Computed values

AlNi (space group Pm-3m), vacancy-mediated molybdenum diffusion, substitutional on the Al site, paired with V_Al / DFT-r2SCAN (remark: this method missed its lab check) / activation energy of diffusion at a fixed vacancy concentration 1.91 eV
TaN (space group P-6m2), Cu migration by the vacancy mechanism, on Ta's site, paired with a vacancy of Ta / PBEsol on r2SCAN geometries (remark: the same calculation in r2SCAN missed its lab check) / activation energy of diffusion at a fixed vacancy concentration 2.54 eV
TiSi₂ (space group Fddd), vacancy-mediated lanthanum diffusion, Si-site substitutional–vacancy pair, vacancy also on the Si site, a shortest and c longest axis / DFT-r2SCAN (remark: this method missed its lab check; may not be converged with the cell's size) / activation energy of diffusion at a fixed vacancy concentration 0.21 eV
AlRu (space group Pm-3m), vacancy-mediated copper diffusion, substitutional on the Al site, paired with V_Al / PBEsol on r2SCAN geometries (remark: the same calculation in r2SCAN missed its lab check; a structure wasn't relaxed in its final electronic state; an upper bound; the vacancy wasn't relaxed in its final electronic state) / activation energy of diffusion at a fixed vacancy concentration 3.10 eV
Nb₂N (space group P-31m), vacancy-mediated ruthenium diffusion, substitutional on the Nb site, paired with V_Nb / PBEsol on r2SCAN geometries (remark: the same calculation in r2SCAN missed its lab check; a structure wasn't relaxed in its final electronic state) / activation energy of diffusion at a fixed vacancy concentration 2.67 eV
TaSi2 (space group P6222), Ru migration by the vacancy mechanism, on Ta's site, paired with a vacancy of Ta / DFT-r2SCAN (remark: this method missed its lab check; an upper bound) / activation energy of diffusion at a fixed vacancy concentration 5.65 eV
NiSi (space group Pnma), vacancy-mediated gallium diffusion, Si-site species + V_Si pair, cell setting with b < a < c / RPBE on r2SCAN geometries (remark: the same calculation in r2SCAN missed its lab check; an upper bound) / activation energy of diffusion at a fixed vacancy concentration 1.41 eV
WSi₂ (space group I4/mmm), vacancy-mediated cobalt diffusion, substitutional on the W site, paired with V_W / PBEsol on r2SCAN geometries (remark: the same calculation in r2SCAN missed its lab check; may not be converged with the cell's size; an upper bound) / activation energy of diffusion at a fixed vacancy concentration 6.26 eV